DFT results

When PON in Pna2₁ is calculated with HSE06, of the electrons alone, at long wavelengths, the birefringence is 0.179 and the refractive index is 1.620.